DFT results

crystal & space group & case & method & result \\
\hline
VIrAl2 & P4/mmm & - & PET-OMAD-S (machine-learned potential) & E_form -0.45 eV atom⁻¹ \\
CoPt3Al4 & R3 & at 1.5 GPa & r2SCAN+rVV10 & DOS near EF (about ±0.2 eV) 0.577 states/eV per atom \\